Calculated properties

Q: What does r2SCAN shifted to the HSE06 gap + SOC give for MgTlTeI in P3m1?
A: The calculated onset energy in excess of the band gap E$_{g}$ is 0.63 eV, the lowest photon energy with direct absorption coefficient α$_{dir}$ ≥ 10 μm⁻¹ is 2.97 eV, the absorption coefficient at 589 nm from direct transitions is 0.00 per μm and the ideal solar cell efficiency η (thickness L = 0.5 μm, direct absorption) is 7.5 %.

Task: estimate the r2SCAN+rVV10 shifted to the HSE06 gap result for Cm2GeBr2 in P-3m1.
Answer: calculated onset energy in excess of the band gap E$_{g}$ 0.18 eV, lowest photon energy with direct absorption coefficient α$_{dir}$ ≥ 10 μm⁻¹ 0.86 eV, absorption coefficient at 589 nm from direct transitions 18 per μm and ideal solar cell efficiency η (thickness L = 0.5 μm, direct absorption) 14.7 %

Task: estimate the r2SCAN+rVV10 shifted to the HSE06 gap result for C$_{16}$H$_{12}$O$_{5}$ in P-1.
Answer: calculated onset energy in excess of the band gap E$_{g}$ 0.30 eV, lowest photon energy with direct absorption coefficient α$_{dir}$ ≥ 10 μm⁻¹ 2.82 eV, absorption coefficient at 589 nm from direct transitions 0.00 per μm and ideal solar cell efficiency η (thickness L = 0.5 μm, direct absorption) 9.5 %

Task: estimate the r2SCAN shifted to the HSE06 gap + SOC result for BiScS3 in P21/m.
Answer: calculated onset energy in excess of the band gap E$_{g}$ 0.32 eV, lowest photon energy with direct absorption coefficient α$_{dir}$ ≥ 10 μm⁻¹ 2.61 eV, absorption coefficient at 589 nm from direct transitions 8.9 per μm and ideal solar cell efficiency η (thickness L = 0.5 μm, direct absorption) 20.6 %

Q: What does r2SCAN+rVV10 shifted to the HSE06 gap give for ScK$_{3}$P$_{2}$ in Ibam?
A: The calculated onset energy in excess of the band gap E$_{g}$ is 0.54 eV, the lowest photon energy with direct absorption coefficient α$_{dir}$ ≥ 10 μm⁻¹ is 2.65 eV, the absorption coefficient at 589 nm from direct transitions is 0.011 per μm and the ideal solar cell efficiency η (thickness L = 0.5 μm, direct absorption) is 11.5 %.

Task: estimate the r2SCAN+rVV10 shifted to the HSE06 gap result for Cu$_{4}$KRbP$_{2}$ in I-4m2.
Answer: calculated onset energy in excess of the band gap E$_{g}$ 0.00 eV, lowest photon energy with direct absorption coefficient α$_{dir}$ ≥ 10 μm⁻¹ 1.87 eV, absorption coefficient at 589 nm from direct transitions 18 per μm and ideal solar cell efficiency η (thickness L = 0.5 μm, direct absorption) 32.4 %

Q: What does r2SCAN+rVV10 shifted to the HSE06 gap give for AgScSnTe3 in Cmcm?
A: The calculated onset energy in excess of the band gap E$_{g}$ is 0.98 eV, the lowest photon energy with direct absorption coefficient α$_{dir}$ ≥ 10 μm⁻¹ is 1.64 eV, the absorption coefficient at 589 nm from direct transitions is 48 per μm and the ideal solar cell efficiency η (thickness L = 0.5 μm, direct absorption) is 5.9 %.

Task: estimate the r2SCAN+rVV10 shifted to the HSE06 gap result for ZnTe in R-3m.
Answer: calculated onset energy in excess of the band gap E$_{g}$ 0.86 eV, lowest photon energy with direct absorption coefficient α$_{dir}$ ≥ 10 μm⁻¹ 2.89 eV, absorption coefficient at 589 nm from direct transitions 0.18 per μm and ideal solar cell efficiency η (thickness L = 0.5 μm, direct absorption) 9.4 %

Q: What does r2SCAN+rVV10 shifted to the HSE06 gap give for lead carbodiimide in Pnma?
A: The calculated onset energy in excess of the band gap E$_{g}$ is 0.45 eV, the lowest photon energy with direct absorption coefficient α$_{dir}$ ≥ 10 μm⁻¹ is 3.63 eV, the absorption coefficient at 589 nm from direct transitions is 0.00 per μm and the ideal solar cell efficiency η (thickness L = 0.5 μm, direct absorption) is 4.0 %.

Q: What does r2SCAN+rVV10 shifted to the HSE06 gap give for gamma-indium sesquiselenide in P6$_{1}$?
A: The calculated onset energy in excess of the band gap E$_{g}$ is 0.15 eV, the lowest photon energy with direct absorption coefficient α$_{dir}$ ≥ 10 μm⁻¹ is 2.98 eV, the absorption coefficient at 589 nm from direct transitions is 0.98 per μm and the ideal solar cell efficiency η (thickness L = 0.5 μm, direct absorption) is 19.8 %.

Task: estimate the r2SCAN shifted to the HSE06 gap result for PtSrBaO$_{3}$ in C2/m.
Answer: calculated onset energy in excess of the band gap E$_{g}$ 0.55 eV, lowest photon energy with direct absorption coefficient α$_{dir}$ ≥ 10 μm⁻¹ 3.53 eV, absorption coefficient at 589 nm from direct transitions 0.00 per μm and ideal solar cell efficiency η (thickness L = 0.5 μm, direct absorption) 10.6 %

Task: estimate the r2SCAN+rVV10 shifted to the HSE06 gap result for Tl$_{3}$IBr$_{2}$ in Immm.
Answer: calculated onset energy in excess of the band gap E$_{g}$ 0.10 eV, lowest photon energy with direct absorption coefficient α$_{dir}$ ≥ 10 μm⁻¹ 3.56 eV, absorption coefficient at 589 nm from direct transitions 0.00 per μm and ideal solar cell efficiency η (thickness L = 0.5 μm, direct absorption) 9.0 %

Q: What does r2SCAN+rVV10 shifted to the HSE06 gap give for SnBaTl$_{2}$Se$_{4}$ in I-42m?
A: The calculated onset energy in excess of the band gap E$_{g}$ is 0.84 eV, the lowest photon energy with direct absorption coefficient α$_{dir}$ ≥ 10 μm⁻¹ is 2.44 eV, the absorption coefficient at 589 nm from direct transitions is 0.43 per μm and the ideal solar cell efficiency η (thickness L = 0.5 μm, direct absorption) is 11.5 %.

Task: estimate the r2SCAN+rVV10 shifted to the HSE06 gap result for Ba5GeBi2 in Pnma.
Answer: calculated onset energy in excess of the band gap E$_{g}$ 0.09 eV, lowest photon energy with direct absorption coefficient α$_{dir}$ ≥ 10 μm⁻¹ 1.22 eV, absorption coefficient at 589 nm from direct transitions 42 per μm and ideal solar cell efficiency η (thickness L = 0.5 μm, direct absorption) 23.7 %

Task: estimate the r2SCAN shifted to the HSE06 gap result for MgPt$_{3}$S$_{6}$O$_{24}$ in R3.
Answer: calculated onset energy in excess of the band gap E$_{g}$ 0.01 eV, lowest photon energy with direct absorption coefficient α$_{dir}$ ≥ 10 μm⁻¹ 2.39 eV, absorption coefficient at 589 nm from direct transitions 0.00 per μm and ideal solar cell efficiency η (thickness L = 0.5 μm, direct absorption) 13.7 %

Q: What does r2SCAN+rVV10 shifted to the HSE06 gap give for ordered Ga$_{0.75}$Al$_{0.25}$Se in P6$_{3}$mc?
A: The calculated onset energy in excess of the band gap E$_{g}$ is 0.54 eV, the lowest photon energy with direct absorption coefficient α$_{dir}$ ≥ 10 μm⁻¹ is 3.51 eV, the absorption coefficient at 589 nm from direct transitions is 0.24 per μm and the ideal solar cell efficiency η (thickness L = 0.5 μm, direct absorption) is 11.7 %.

Q: What does r2SCAN+rVV10 shifted to the HSE06 gap give for Au$_{2}$K$_{4}$SbAs in Amm2?
A: The calculated onset energy in excess of the band gap E$_{g}$ is 0.43 eV, the lowest photon energy with direct absorption coefficient α$_{dir}$ ≥ 10 μm⁻¹ is 2.40 eV, the absorption coefficient at 589 nm from direct transitions is 1.6 per μm and the ideal solar cell efficiency η (thickness L = 0.5 μm, direct absorption) is 20.3 %.

Q: What does r2SCAN+rVV10 shifted to the HSE06 gap give for SnCdTl$_{2}$S$_{4}$ in I-42m?
A: The calculated onset energy in excess of the band gap E$_{g}$ is 1.32 eV, the lowest photon energy with direct absorption coefficient α$_{dir}$ ≥ 10 μm⁻¹ is 3.00 eV, the absorption coefficient at 589 nm from direct transitions is 0.086 per μm and the ideal solar cell efficiency η (thickness L = 0.5 μm, direct absorption) is 5.8 %.

Task: estimate the r2SCAN+rVV10 shifted to the HSE06 gap result for Bi$_{2}$Sr$_{5}$Sb$_{2}$ in Cmce.
Answer: calculated onset energy in excess of the band gap E$_{g}$ 0.47 eV, lowest photon energy with direct absorption coefficient α$_{dir}$ ≥ 10 μm⁻¹ 2.19 eV, absorption coefficient at 589 nm from direct transitions 7.1 per μm and ideal solar cell efficiency η (thickness L = 0.5 μm, direct absorption) 4.2 %

Task: estimate the r2SCAN shifted to the HSE06 gap result for Ba2LaRuO6 in R-3.
Answer: calculated onset energy in excess of the band gap E$_{g}$ 0.57 eV, lowest photon energy with direct absorption coefficient α$_{dir}$ ≥ 10 μm⁻¹ 3.10 eV, absorption coefficient at 589 nm from direct transitions 0.00 per μm and ideal solar cell efficiency η (thickness L = 0.5 μm, direct absorption) 4.6 %

Task: estimate the r2SCAN shifted to the HSE06 gap result for Mn$_{2}$Ca$_{11}$N$_{10}$ in Cm.
Answer: calculated onset energy in excess of the band gap E$_{g}$ 0.00 eV, lowest photon energy with direct absorption coefficient α$_{dir}$ ≥ 10 μm⁻¹ 3.35 eV, absorption coefficient at 589 nm from direct transitions 0.21 per μm and ideal solar cell efficiency η (thickness L = 0.5 μm, direct absorption) 23.8 %

Q: What does r2SCAN shifted to the HSE06 gap give for RuLiK$_{2}$F$_{6}$ in I4/mmm?
A: The calculated onset energy in excess of the band gap E$_{g}$ is 1.43 eV, the lowest photon energy with direct absorption coefficient α$_{dir}$ ≥ 10 μm⁻¹ is 7.17 eV, the absorption coefficient at 589 nm from direct transitions is 0.00 per μm and the ideal solar cell efficiency η (thickness L = 0.5 μm, direct absorption) is 0.5 %.

Q: What does r2SCAN shifted to the HSE06 gap give for orthorhombic argentic fluoride?
A: The calculated onset energy in excess of the band gap E$_{g}$ is 0.10 eV, the lowest photon energy with direct absorption coefficient α$_{dir}$ ≥ 10 μm⁻¹ is 2.71 eV, the absorption coefficient at 589 nm from direct transitions is 0.00 per μm and the ideal solar cell efficiency η (thickness L = 0.5 μm, direct absorption) is 8.8 %.

Task: estimate the r2SCAN+U shifted to the HSE06 gap result for IrNi$_{2}$ZnO$_{6}$ in R3.
Answer: calculated onset energy in excess of the band gap E$_{g}$ 0.28 eV, lowest photon energy with direct absorption coefficient α$_{dir}$ ≥ 10 μm⁻¹ 1.19 eV, absorption coefficient at 589 nm from direct transitions 47 per μm and ideal solar cell efficiency η (thickness L = 0.5 μm, direct absorption) 21.8 %